Relaxed structures from a DFT study of interstitial H in amorphous In-Ga-Sn-Zn oxide (In:Ga:Sn:Zn = 2:1:1:2)

They can include metastable forms and reference structures, such as a clean host or a free molecule. Learned potentials proposed many of the starting structures, and made any amorphous part.

A periodic cell (Ga10HIn20O85Sn10Zn20, charge +1), relaxed in r2SCAN:
146
Lattice="12.1761 0 0 0 12.1761 0 0 0 12.1761" pbc="T T T"
O 11.098 9.786 0.123
Zn 3.171 5.361 0.164
O 0.333 0.388 0.271
In 9.967 2.562 0.384
O 4.749 3.848 0.385
Ga 6.586 3.781 0.407
O 3.107 11.777 0.682
O 7.585 2.281 0.92
O 2.228 2.38 1.018
In 6.983 0.165 1.115
O 1.518 8.072 1.101
Ga 6.078 6.727 1.215
Zn 10.068 11.145 1.15
Zn 0.681 3.597 1.284
O 1.54 5.267 1.283
O 7.2 5.276 1.394
In 9.404 5.986 1.439
O 4.266 6.517 1.495
Zn 3.477 8.306 1.526
O 6.879 8.388 1.51
Ga 3.861 2.926 1.679
O 11.124 7.184 1.681
Zn 11.997 9.122 1.689
O 10.272 1.041 1.853
O 9.777 3.972 1.983
O 5.598 10.976 2.047
O 4.685 1.438 2.392
Sn 0.729 6.65 2.443
O 8.483 10.865 2.388
In 0.16 0.642 2.465
O 11.634 10.854 2.533
Sn 3.792 11.688 2.607
Zn 8.123 2.875 2.739
Zn 8.314 8.812 2.82
O 3.166 9.72 2.822
O 0.309 2.731 3.074
O 3.472 3.877 3.191
O 8.6 6.836 3.19
O 7.138 0.793 3.259
Zn 4.004 5.705 3.402
O 2.162 0.544 3.481
O 6.449 3.558 3.482
O 0.47 8.466 3.642
In 9.294 0.33 3.701
O 2.369 6.727 3.763
O 11.856 5.632 3.921
O 5.641 6.634 3.936
In 6.575 10.975 3.914
In 10.835 3.7 4.034
Sn 5.628 1.867 4.246
In 7.273 5.391 4.165
O 9.883 8.994 4.169
O 9.198 2.335 4.304
In 2.164 2.656 4.268
Sn 2.352 8.765 4.467
In 11.741 10.279 4.538
O 4.696 11.832 4.502
O 11.256 0.294 4.601
O 7.095 9.11 4.641
In 10.115 6.866 4.747
O 9.27 4.896 4.877
Ga 5.735 7.964 5.211
O 1.573 10.46 5.244
O 8.325 11.463 5.331
O 3.942 2.032 5.419
O 4.105 8.727 5.422
In 1.081 5.921 5.576
In 2.838 12.103 5.647
O 1.529 3.967 5.694
O 6.789 1.824 5.915
Sn 8.88 9.518 5.862
Ga 11.491 1.33 6.148
O 10.972 3.122 6.212
In 8.465 3.279 6.152
O 6.993 4.793 6.171
O 1.728 7.764 6.194
O 1.152 1.232 6.402
O 10.853 9.855 6.427
O 4.084 5.547 6.539
O 11.376 6.617 6.47
O 8.754 7.571 6.454
Zn 3.588 7.475 7.001
O 5.954 7.521 7.013
Zn 2.916 4.083 7.058
In 7.669 0.158 7.219
Zn 0.047 8.19 7.164
Zn 5.053 1.993 7.267
O 10.478 0.543 7.502
O 7.899 10.042 7.528
O 5.65 0.211 7.715
Sn 5.8 5.381 7.661
O 2.869 11.831 7.67
Zn 11.96 4.144 7.762
O 8.528 2.333 8.035
Zn 9.959 6.48 7.952
O 1.5 5.248 8.074
O 3.271 2.551 8.178
In 11.293 10.917 8.194
Sn 7.496 8.183 8.271
O 5.902 3.455 8.412
Sn 1.743 1.18 8.45
O 3.326 8.412 8.631
O 0.386 9.292 8.569
O 7.308 6.21 8.793
In 2.26 10.17 8.826
Zn 10.345 1.969 8.94
O 0.147 2.503 8.907
O 10.572 4.921 8.884
O 9.376 7.978 9.05
O 4.46 5.815 9.204
O 0.696 11.841 9.327
O 7.758 0.041 9.375
Ga 2.609 5.604 9.47
Sn 7.338 2.568 9.669
O 6.233 9.029 9.699
In 5.599 11.874 9.707
O 10.376 10.711 9.997
Zn 4.037 2.822 10.105
In 4.58 7.708 10.11
O 3.748 11.105 10.071
O 2.36 1.587 10.443
O 5.672 1.732 10.483
Ga 8.653 11.066 10.474
O 9.28 2.1 10.617
Zn 0.954 3.186 10.579
O 2.631 4.2 10.693
Zn 11.005 5.399 10.706
Zn 7.708 6 10.656
O 11.937 7.163 10.774
O 7.313 4.118 10.932
O 2.694 6.841 10.926
In 10.231 8.408 10.909
O 1.655 9.729 11.08
Zn 12.135 11.076 11.138
H 8.992 0.83 11.443
Ga 1.262 7.926 11.415
O 8.433 9.459 11.384
O 6.206 7.072 11.513
O 9.399 6.354 11.564
O 6.304 11.18 11.625
Ga 3.306 10.409 11.655
O 11.678 3.687 11.826
Sn 6.522 9.184 11.838
O 4.4 8.987 12.039
O 8.832 12.168 12.001
Ga 2.03 0.926 12.095

A periodic cell (Ga10HIn20O85Sn10Zn20, charge +1), relaxed in HSE06:
146
Lattice="12.1761 0 0 0 12.1761 0 0 0 12.1761" pbc="T T T"
O 11.088 9.79 0.122
Zn 3.157 5.366 0.169
O 0.351 0.373 0.296
In 9.963 2.557 0.382
O 4.758 3.827 0.394
Ga 6.59 3.764 0.402
O 3.124 11.778 0.689
O 7.574 2.259 0.929
O 2.234 2.384 1.022
In 7.017 0.124 1.143
O 1.508 8.07 1.093
Ga 6.083 6.724 1.194
Zn 10.078 11.162 1.157
Zn 0.681 3.596 1.296
O 1.525 5.274 1.292
O 7.196 5.271 1.373
In 9.4 5.98 1.449
O 4.275 6.523 1.488
Zn 3.471 8.309 1.512
O 6.884 8.385 1.485
Ga 3.865 2.921 1.688
O 11.117 7.176 1.683
Zn 11.989 9.125 1.686
O 10.269 1.047 1.854
O 9.772 3.969 1.973
O 5.598 10.995 2.082
O 4.663 1.441 2.435
Sn 0.717 6.659 2.436
O 8.483 10.896 2.389
In 0.15 0.642 2.48
O 11.631 10.858 2.544
Sn 3.787 11.688 2.621
Zn 8.125 2.877 2.736
Zn 8.282 8.812 2.834
O 3.16 9.723 2.818
O 0.302 2.725 3.089
O 3.471 3.882 3.186
O 8.593 6.822 3.193
O 7.122 0.791 3.285
Zn 3.998 5.718 3.389
O 2.153 0.547 3.482
O 6.465 3.56 3.508
O 0.467 8.47 3.636
In 9.282 0.334 3.715
O 2.357 6.741 3.737
O 11.842 5.636 3.909
In 10.829 3.698 4.043
O 5.647 6.626 3.952
In 6.548 10.997 3.951
In 7.271 5.391 4.188
O 9.868 8.989 4.174
Sn 5.626 1.883 4.252
O 9.196 2.332 4.309
In 2.174 2.662 4.261
Sn 2.348 8.765 4.452
In 11.734 10.274 4.534
O 4.658 11.808 4.517
O 11.24 0.289 4.606
O 7.083 9.128 4.633
In 10.096 6.86 4.751
O 9.267 4.886 4.878
Ga 5.735 7.968 5.207
O 1.565 10.451 5.228
O 8.314 11.463 5.344
O 3.947 2.035 5.408
O 4.096 8.708 5.402
In 1.059 5.923 5.543
In 2.811 12.099 5.643
O 1.55 3.99 5.668
O 6.777 1.81 5.918
Sn 8.88 9.52 5.859
Ga 11.5 1.331 6.146
In 8.443 3.26 6.144
O 10.988 3.12 6.199
O 7.008 4.794 6.184
O 1.736 7.742 6.163
O 1.157 1.235 6.406
O 8.76 7.58 6.447
O 10.842 9.875 6.418
O 11.377 6.633 6.453
O 4.101 5.544 6.558
Zn 3.586 7.475 6.994
O 5.969 7.521 7.002
Zn 2.907 4.091 7.059
Zn 0.074 8.207 7.13
In 7.631 0.128 7.224
Zn 5.045 1.989 7.274
O 10.519 0.544 7.513
O 7.88 10.02 7.505
O 5.644 0.215 7.746
Sn 5.804 5.387 7.661
O 2.852 11.836 7.66
Zn 11.966 4.141 7.777
Zn 9.97 6.492 7.948
O 8.52 2.327 8.031
O 1.512 5.239 8.088
O 3.263 2.547 8.184
In 11.319 10.921 8.189
Sn 7.495 8.177 8.263
O 5.913 3.47 8.4
Sn 1.743 1.18 8.453
O 0.428 9.32 8.522
O 3.344 8.429 8.623
O 7.297 6.216 8.79
In 2.288 10.183 8.827
Zn 10.341 1.95 8.944
O 0.156 2.497 8.91
O 10.586 4.938 8.888
O 9.358 7.971 9.059
O 4.464 5.828 9.202
O 0.71 11.846 9.329
O 7.768 12.169 9.361
Ga 2.622 5.597 9.477
Sn 7.34 2.599 9.651
O 6.242 9.008 9.696
In 5.624 11.889 9.737
O 10.398 10.688 9.981
Zn 4.026 2.81 10.11
In 4.58 7.713 10.1
O 3.775 11.112 10.07
O 2.356 1.579 10.455
O 5.697 1.745 10.458
Ga 8.684 11.053 10.464
O 9.262 2.104 10.618
Zn 0.957 3.174 10.586
O 2.633 4.202 10.702
Zn 11 5.416 10.712
Zn 7.706 6.002 10.657
O 11.931 7.19 10.777
O 7.316 4.115 10.931
O 2.69 6.847 10.916
In 10.223 8.407 10.913
O 1.676 9.735 11.078
Zn 12.152 11.069 11.14
H 8.965 0.829 11.439
Ga 1.266 7.936 11.408
O 8.433 9.456 11.373
O 6.203 7.078 11.504
O 9.398 6.356 11.58
O 6.302 11.168 11.65
Ga 3.327 10.421 11.651
O 11.674 3.668 11.835
Sn 6.527 9.175 11.818
O 4.407 8.99 12.027
O 8.835 12.163 11.984
Ga 2.038 0.924 12.113

A periodic cell (Ga10HIn20O85Sn10Zn20, charge +1), relaxed in r2SCAN:
146
Lattice="12.1761 0 0 0 12.1761 0 0 0 12.1761" pbc="T T T"
O 8.807 11.89 0.014
O 11.175 9.757 0.063
Zn 3.183 5.344 0.171
O 0.324 0.386 0.324
In 10.033 2.396 0.449
Ga 6.628 3.709 0.373
O 4.795 3.825 0.412
O 3.115 11.762 0.688
O 7.638 2.228 0.894
O 2.277 2.372 1.034
In 7.03 0.113 1.089
O 1.562 8.045 1.092
Ga 6.08 6.666 1.188
Zn 10.097 11.063 1.236
Zn 0.722 3.565 1.32
O 1.569 5.242 1.307
O 7.223 5.22 1.363
In 9.444 5.901 1.44
O 4.269 6.477 1.492
Zn 3.523 8.288 1.517
O 11.151 7.137 1.62
O 6.753 8.354 1.568
Zn 12.077 9.106 1.639
Ga 3.906 2.913 1.714
O 10.298 0.975 1.96
O 9.806 3.89 1.993
O 5.62 10.954 2.022
O 4.704 1.415 2.427
Sn 0.736 6.628 2.437
In 0.172 0.59 2.539
O 8.505 10.721 2.521
O 11.661 10.785 2.529
Sn 3.826 11.673 2.606
Zn 8.143 2.793 2.741
Zn 8.306 8.723 2.809
O 3.202 9.7 2.819
O 0.339 2.699 3.106
O 7.171 0.742 3.247
O 3.474 3.857 3.222
O 8.622 6.785 3.162
Zn 4.011 5.683 3.412
O 2.187 0.522 3.508
O 6.473 3.482 3.495
O 0.497 8.431 3.608
In 9.286 0.27 3.749
O 2.376 6.696 3.783
O 11.867 5.612 3.932
O 5.638 6.599 3.947
In 6.606 10.882 3.877
In 10.845 3.655 4.039
In 7.272 5.349 4.096
O 9.92 8.884 4.213
Sn 5.676 1.781 4.281
O 9.212 2.289 4.336
In 2.171 2.648 4.305
Sn 2.368 8.748 4.45
In 11.729 10.204 4.54
O 4.737 11.8 4.504
O 11.255 0.222 4.608
O 7.109 9.026 4.673
O 9.273 4.862 4.846
In 10.117 6.803 4.798
Ga 5.732 7.913 5.235
O 1.566 10.429 5.215
O 8.289 11.37 5.306
O 3.96 1.983 5.436
O 4.105 8.692 5.43
In 1.124 5.933 5.554
In 2.801 12.067 5.628
O 1.519 3.953 5.759
Sn 8.885 9.466 5.866
O 6.865 1.771 5.96
In 8.456 3.295 6.142
O 6.984 4.824 6.112
Ga 11.345 1.27 6.185
O 10.97 3.103 6.221
O 1.69 7.793 6.192
O 1.023 1.151 6.423
O 10.863 9.804 6.444
O 4.079 5.593 6.5
O 11.394 6.54 6.534
O 8.784 7.543 6.536
Zn 3.539 7.49 7.016
Zn 2.985 4.101 7.076
O 5.979 7.539 7.054
In 7.794 0.098 7.205
Zn 0.019 8.185 7.198
O 10.131 0.436 7.348
Zn 4.963 1.848 7.265
Zn 12.16 4.161 7.6
Sn 5.813 5.431 7.601
O 7.989 10.039 7.582
O 5.747 0.131 7.722
O 2.868 11.845 7.653
O 1.588 5.318 8.048
Zn 10.021 6.42 8.044
O 3.221 2.521 8.162
O 8.61 2.877 8.173
O 5.766 3.465 8.242
In 11.171 10.94 8.2
Sn 7.564 8.17 8.306
Sn 1.681 1.18 8.417
O 3.319 8.445 8.637
O 0.303 9.31 8.615
O 7.357 6.173 8.784
In 2.208 10.188 8.826
O 0.204 2.596 8.851
O 10.747 4.855 8.959
Zn 10.35 2.871 9.056
O 9.431 7.943 9.124
O 4.499 5.834 9.178
O 0.64 11.844 9.265
O 7.744 0.551 9.385
Sn 7.105 2.608 9.475
Ga 2.651 5.612 9.482
O 6.315 9.008 9.741
In 5.634 11.853 9.722
O 10.297 10.98 10.044
O 3.744 11.123 10.037
Zn 3.897 2.769 10.128
In 4.612 7.723 10.084
O 5.515 1.756 10.414
Ga 9.2 0.177 10.467
O 2.258 1.563 10.455
Zn 0.933 3.17 10.592
O 9.778 1.925 10.653
O 2.624 4.204 10.699
Zn 7.729 5.925 10.654
Zn 11.13 5.373 10.836
O 11.997 7.136 10.777
O 7.386 3.995 10.885
O 2.739 6.842 10.926
In 10.263 8.335 10.978
O 1.68 9.745 11.069
Zn 12.126 11.116 11.117
Ga 1.31 7.939 11.401
O 6.243 7.037 11.502
O 9.434 6.271 11.56
Ga 3.344 10.423 11.628
O 6.226 11.15 11.614
O 8.514 9.275 11.771
H 8.692 10.252 11.781
O 11.717 3.685 11.883
Sn 6.511 9.17 11.872
O 4.398 8.966 12.01
Ga 2.021 0.915 12.133

A periodic cell (Ga10HIn20O85Sn10Zn20, charge +1), relaxed in HSE06:
146
Lattice="12.1761 0 0 0 12.1761 0 0 0 12.1761" pbc="T T T"
O 8.8 11.874 0.012
O 11.162 9.747 0.055
Zn 3.171 5.352 0.173
O 0.345 0.371 0.348
Ga 6.636 3.692 0.363
O 4.809 3.813 0.424
In 10.046 2.407 0.465
O 3.132 11.76 0.693
O 7.631 2.212 0.904
O 2.291 2.375 1.034
In 7.051 0.085 1.105
O 1.553 8.043 1.085
Ga 6.085 6.661 1.164
Zn 10.09 11.061 1.24
Zn 0.738 3.567 1.333
O 7.224 5.217 1.333
O 1.563 5.253 1.322
In 9.436 5.897 1.456
O 4.279 6.484 1.485
Zn 3.519 8.293 1.503
O 6.761 8.348 1.536
O 11.144 7.125 1.622
Zn 12.073 9.109 1.633
Ga 3.917 2.908 1.717
O 10.294 0.98 1.963
O 9.805 3.893 1.997
O 5.626 10.973 2.045
Sn 0.724 6.638 2.435
O 4.692 1.416 2.458
O 8.498 10.736 2.536
O 11.653 10.786 2.535
In 0.161 0.586 2.55
Sn 3.828 11.673 2.615
Zn 8.142 2.791 2.744
Zn 8.271 8.722 2.828
O 3.203 9.702 2.818
O 0.335 2.694 3.117
O 3.478 3.861 3.214
O 8.608 6.771 3.171
O 7.163 0.746 3.263
Zn 4.005 5.698 3.398
O 2.182 0.524 3.508
O 6.488 3.484 3.522
O 0.497 8.436 3.599
In 9.278 0.274 3.759
O 2.363 6.707 3.765
O 11.853 5.62 3.927
In 6.596 10.904 3.9
O 5.641 6.594 3.966
In 10.841 3.654 4.05
In 7.264 5.349 4.122
O 9.908 8.872 4.225
Sn 5.676 1.789 4.284
O 9.214 2.288 4.345
In 2.183 2.655 4.289
Sn 2.364 8.746 4.436
In 11.721 10.198 4.533
O 4.716 11.789 4.509
O 11.243 0.216 4.604
O 7.096 9.045 4.671
In 10.096 6.797 4.811
O 9.27 4.855 4.854
Ga 5.729 7.92 5.239
O 1.559 10.419 5.195
O 8.284 11.37 5.315
O 3.964 1.983 5.423
O 4.093 8.676 5.417
In 1.101 5.933 5.531
In 2.776 12.062 5.619
O 1.542 3.971 5.729
Sn 8.884 9.472 5.866
O 6.857 1.761 5.96
In 8.435 3.285 6.137
O 6.994 4.828 6.128
Ga 11.342 1.266 6.18
O 10.994 3.1 6.209
O 1.69 7.776 6.166
O 1.016 1.138 6.431
O 10.855 9.824 6.434
O 4.095 5.595 6.519
O 11.39 6.554 6.528
O 8.785 7.561 6.537
Zn 3.532 7.492 7.01
O 5.995 7.541 7.049
Zn 2.982 4.106 7.068
In 7.797 0.085 7.218
Zn 0.034 8.211 7.165
O 10.132 0.426 7.337
Zn 4.958 1.837 7.258
Zn 12.171 4.15 7.617
Sn 5.817 5.439 7.605
O 7.992 10.029 7.578
O 2.86 11.847 7.637
O 5.769 0.138 7.751
O 1.599 5.306 8.056
Zn 10.043 6.422 8.056
O 3.213 2.51 8.156
O 8.605 2.879 8.164
O 5.765 3.472 8.232
In 11.181 10.95 8.199
Sn 7.572 8.163 8.3
Sn 1.681 1.176 8.412
O 3.322 8.457 8.632
O 0.324 9.338 8.579
O 7.35 6.177 8.781
In 2.22 10.199 8.823
O 0.209 2.583 8.852
O 10.758 4.85 8.972
Zn 10.339 2.877 9.074
O 9.423 7.929 9.139
O 4.501 5.847 9.176
O 0.653 11.847 9.255
O 7.755 0.575 9.392
Sn 7.095 2.612 9.453
Ga 2.662 5.607 9.485
O 6.323 8.984 9.733
In 5.638 11.875 9.744
O 10.313 11.02 10.036
O 3.759 11.124 10.033
Zn 3.883 2.759 10.117
In 4.608 7.731 10.069
O 5.517 1.766 10.396
Ga 9.203 0.194 10.479
O 2.254 1.551 10.463
Zn 0.939 3.152 10.594
O 9.794 1.931 10.683
O 2.627 4.205 10.7
Zn 7.723 5.912 10.654
O 11.992 7.146 10.783
O 7.385 3.974 10.872
Zn 11.134 5.374 10.853
O 2.734 6.847 10.915
In 10.25 8.31 10.997
O 1.691 9.748 11.067
Zn 12.124 11.117 11.117
Ga 1.31 7.947 11.394
O 6.237 7.039 11.487
O 9.431 6.261 11.579
Ga 3.353 10.429 11.623
O 6.231 11.136 11.617
O 8.507 9.275 11.741
Sn 6.514 9.158 11.846
H 8.691 10.246 11.761
O 11.729 3.678 11.895
O 4.404 8.969 11.994
Ga 2.032 0.913 12.149

A periodic cell (Ga10HIn20O85Sn10Zn20, charge -1), relaxed in r2SCAN:
146
Lattice="12.1761 0 0 0 12.1761 0 0 0 12.1761" pbc="T T T"
O 8.667 12.125 0.027
O 10.992 9.72 0.058
Zn 3.15 5.329 0.193
O 0.313 0.296 0.275
In 9.932 2.385 0.408
Ga 6.51 3.793 0.412
O 4.679 3.825 0.492
O 8.741 8.001 0.554
O 3.098 11.687 0.7
O 7.547 2.341 0.908
In 6.825 0.312 0.997
O 2.236 2.254 0.99
O 1.539 8.033 1.086
Zn 9.917 11.024 1.077
Zn 0.714 3.474 1.323
O 1.524 5.174 1.302
In 9.361 5.937 1.371
Ga 5.974 6.655 1.426
Zn 3.51 8.358 1.386
O 7.118 5.193 1.534
O 4.151 6.473 1.541
O 11.157 7.098 1.569
Zn 12.058 9.111 1.577
Ga 3.797 2.849 1.762
O 10.29 0.957 1.906
O 6.523 8.357 1.866
O 5.535 10.968 1.871
O 9.776 3.887 1.966
O 4.707 1.373 2.391
Sn 0.719 6.602 2.408
In 0.155 0.535 2.462
O 8.552 10.604 2.501
O 11.617 10.748 2.492
Zn 8.551 8.592 2.57
Sn 3.772 11.642 2.621
Zn 8.13 2.806 2.737
O 3.22 9.657 2.82
O 0.333 2.63 3.12
O 7.167 0.632 3.165
O 8.635 6.703 3.216
O 3.347 3.769 3.279
Zn 3.935 5.594 3.429
O 2.174 0.466 3.506
O 6.439 3.389 3.545
O 0.501 8.402 3.597
In 6.648 10.668 3.618
In 9.284 0.213 3.676
O 2.334 6.639 3.796
O 11.853 5.578 3.915
O 5.583 6.519 3.94
In 10.823 3.612 3.98
In 7.252 5.29 4.056
O 9.941 8.805 4.203
Sn 5.705 1.636 4.255
O 9.196 2.232 4.292
In 2.089 2.529 4.441
Sn 2.373 8.701 4.427
O 4.805 11.704 4.445
In 11.737 10.177 4.499
O 11.255 0.182 4.56
O 7.087 8.987 4.739
O 9.277 4.793 4.849
In 10.099 6.738 4.824
Ga 5.725 7.854 5.231
O 1.595 10.4 5.183
O 8.291 11.325 5.234
O 3.978 1.856 5.409
O 4.101 8.645 5.431
In 1.099 5.928 5.529
In 2.916 11.951 5.663
O 1.512 3.959 5.83
Sn 8.87 9.439 5.814
O 6.909 1.738 5.924
Ga 11.365 1.222 6.126
In 8.444 3.277 6.109
O 6.995 4.853 6.083
O 11.006 3.048 6.156
O 1.692 7.779 6.184
O 1.088 1.157 6.319
O 10.852 9.822 6.401
O 4.092 5.623 6.521
O 11.404 6.532 6.529
O 8.855 7.551 6.615
In 7.769 0.039 7.115
Zn 2.997 4.16 7.128
Zn 3.52 7.511 7.053
O 6.023 7.535 7.059
Zn 0.007 8.226 7.12
Zn 4.993 1.918 7.193
O 10.142 0.442 7.31
O 5.675 0.098 7.516
Zn 0.055 4.111 7.542
Sn 5.843 5.468 7.598
O 8.052 10.024 7.582
O 2.859 11.769 7.691
O 3.217 2.51 8.11
O 8.63 2.957 8.142
O 5.81 3.489 8.138
O 1.633 5.351 8.086
Zn 10.128 6.434 8.142
In 11.111 10.921 8.213
Sn 7.649 8.13 8.321
Sn 1.69 1.134 8.364
O 0.251 9.302 8.569
O 3.323 8.416 8.696
O 0.224 2.55 8.81
O 7.421 6.122 8.772
O 10.859 4.799 8.884
Zn 10.377 2.83 8.993
In 2.151 10.139 9.015
O 4.559 5.879 9.22
O 0.602 11.849 9.208
O 7.663 0.572 9.262
O 9.454 7.884 9.298
Sn 7.136 2.674 9.442
Ga 2.701 5.691 9.506
In 5.488 12.024 9.513
O 6.506 8.835 9.844
Zn 3.853 2.842 10.077
O 3.776 11.014 10.062
O 10.247 11.108 10.057
O 5.46 1.874 10.235
In 4.676 7.798 10.164
Ga 9.065 0.218 10.443
O 2.295 1.51 10.414
O 9.539 2.04 10.583
Zn 0.973 3.087 10.569
O 2.598 4.223 10.672
Zn 7.74 5.874 10.655
Zn 11.249 5.174 10.797
O 12.033 6.988 10.832
O 7.175 4.029 10.891
O 2.786 6.868 10.983
O 1.485 9.726 11.031
Zn 12.078 10.988 11.111
In 10.242 8.015 11.247
Ga 1.306 7.955 11.373
O 9.514 5.776 11.464
O 5.838 11.69 11.542
O 6.282 6.893 11.674
Ga 4.265 10.764 11.789
O 11.749 3.5 11.867
H 7.701 10.307 11.855
O 4.627 8.982 12.029
Ga 2.013 0.779 12.061
Sn 6.923 8.832 12.07

A periodic cell (Ga10HIn20O85Sn10Zn20, charge -1), relaxed in HSE06:
146
Lattice="12.1761 0 0 0 12.1761 0 0 0 12.1761" pbc="T T T"
O 8.653 12.056 0.021
O 10.991 9.714 0.054
Zn 3.133 5.337 0.186
O 0.335 0.29 0.307
In 9.971 2.402 0.427
Ga 6.538 3.756 0.392
O 4.712 3.806 0.485
O 8.734 8.019 0.549
O 3.116 11.689 0.713
O 7.563 2.31 0.915
In 6.858 0.278 1.021
O 2.261 2.266 0.987
O 1.534 8.033 1.079
Zn 9.903 10.997 1.096
Zn 0.739 3.478 1.335
O 1.52 5.189 1.318
In 9.359 5.943 1.38
Ga 5.973 6.611 1.383
Zn 3.515 8.357 1.383
O 7.127 5.168 1.504
O 4.155 6.464 1.527
O 11.152 7.092 1.574
Zn 12.052 9.112 1.576
Ga 3.826 2.846 1.755
O 6.507 8.306 1.846
O 10.278 0.96 1.91
O 5.551 10.969 1.912
O 9.785 3.892 1.972
O 4.703 1.373 2.424
Sn 0.709 6.614 2.405
In 0.136 0.529 2.477
O 8.536 10.61 2.533
O 11.601 10.747 2.502
Zn 8.489 8.584 2.593
Sn 3.782 11.642 2.633
Zn 8.141 2.806 2.737
O 3.216 9.662 2.821
O 0.33 2.624 3.125
O 7.163 0.64 3.189
O 8.625 6.684 3.22
O 3.362 3.772 3.26
Zn 3.926 5.611 3.417
O 2.174 0.468 3.507
O 6.463 3.389 3.568
O 0.5 8.41 3.588
In 9.28 0.219 3.689
In 6.644 10.709 3.671
O 2.32 6.651 3.78
O 11.841 5.588 3.91
In 10.823 3.615 3.992
O 5.582 6.508 3.964
In 7.244 5.292 4.07
O 9.927 8.787 4.22
Sn 5.703 1.649 4.263
O 9.205 2.233 4.303
In 2.107 2.546 4.411
Sn 2.366 8.704 4.415
In 11.723 10.167 4.495
O 4.784 11.711 4.46
O 11.248 0.179 4.557
O 7.081 8.999 4.733
In 10.081 6.73 4.835
O 9.275 4.786 4.856
Ga 5.721 7.861 5.227
O 1.581 10.393 5.167
O 8.293 11.326 5.251
O 3.981 1.87 5.399
O 4.09 8.633 5.413
In 1.078 5.929 5.506
In 2.87 11.961 5.651
O 1.534 3.977 5.792
Sn 8.867 9.439 5.819
O 6.908 1.727 5.924
Ga 11.367 1.226 6.118
O 11.035 3.051 6.144
In 8.421 3.274 6.103
O 7.004 4.861 6.09
O 1.688 7.765 6.156
O 1.084 1.15 6.325
O 10.841 9.836 6.393
O 4.101 5.628 6.533
O 11.4 6.54 6.526
O 8.854 7.561 6.618
Zn 3.511 7.516 7.041
O 6.034 7.537 7.049
In 7.778 0.033 7.133
Zn 2.991 4.164 7.115
Zn 0.018 8.243 7.093
Zn 4.974 1.901 7.195
O 10.151 0.435 7.298
O 5.707 0.109 7.554
Zn 0.059 4.111 7.557
Sn 5.842 5.481 7.59
O 8.042 10.012 7.576
O 2.858 11.782 7.675
O 3.205 2.507 8.107
O 8.627 2.948 8.135
O 5.803 3.503 8.111
O 1.64 5.342 8.09
Zn 10.13 6.43 8.147
In 11.133 10.936 8.204
Sn 7.648 8.124 8.317
Sn 1.691 1.137 8.358
O 0.277 9.334 8.527
O 3.326 8.436 8.681
O 0.235 2.547 8.807
O 7.413 6.12 8.761
O 10.859 4.795 8.901
Zn 10.369 2.836 9.016
In 2.165 10.156 9.012
O 4.558 5.9 9.21
O 0.616 11.859 9.197
O 7.685 0.598 9.281
O 9.436 7.869 9.309
Sn 7.112 2.677 9.399
Ga 2.709 5.689 9.504
In 5.506 12.035 9.538
O 6.507 8.81 9.835
O 10.264 11.117 10.039
Zn 3.83 2.829 10.073
In 4.666 7.818 10.141
O 3.805 11.004 10.057
O 5.453 1.885 10.193
O 2.288 1.499 10.425
Ga 9.084 0.218 10.462
O 9.626 2.003 10.623
Zn 0.974 3.073 10.57
Zn 7.74 5.853 10.643
O 2.599 4.23 10.674
Zn 11.242 5.192 10.816
O 12.017 7.011 10.84
O 7.216 3.985 10.873
O 2.775 6.879 10.964
O 1.483 9.73 11.012
Zn 12.078 10.991 11.112
In 10.228 8.021 11.251
Ga 1.3 7.965 11.367
O 9.505 5.784 11.484
O 5.813 11.745 11.572
O 6.28 6.879 11.654
Ga 4.272 10.77 11.79
O 11.769 3.515 11.879
H 7.593 10.308 11.85
O 4.625 8.985 12.017
Ga 2.025 0.781 12.084
Sn 6.909 8.8 12.072
